optB86b-vdW on r2SCAN geometries run on Hf [P6_3/mmc], Y impurity (remark: the same calculation in r2SCAN missed its lab check on differences between solutes) finished: equilibrium activation energy for diffusion by the vacancy mechanism, relative to its most stable site = 3.13 eV
RPBE on r2SCAN geometries run on Re [P63/mmc], dissolved Ir (remark: the same calculation in r2SCAN missed its lab check on differences between solutes) finished: equilibrium activation energy for diffusion by the vacancy mechanism, relative to its most stable site = 5.35 eV
PBEsol on r2SCAN geometries run on Ta [Im-3m], dissolved Ga (remark: the same calculation in r2SCAN missed its lab check on differences between solutes) finished: equilibrium activation energy for diffusion by the vacancy mechanism, relative to its most stable site = 3.72 eV
RPBE on r2SCAN geometries run on Os [P6_3/mmc], Cd impurity (remark: the same calculation in r2SCAN missed its lab check on differences between solutes) finished: equilibrium activation energy for diffusion by the vacancy mechanism, relative to its most stable site = 5.43 eV
optB86b-vdW on r2SCAN geometries run on Ti [P6_3/mmc], Os impurity (remark: the same calculation in r2SCAN missed its lab check on differences between solutes; this route is in doubt) finished: equilibrium activation energy for diffusion by the vacancy mechanism, relative to its most stable site = 2.77 eV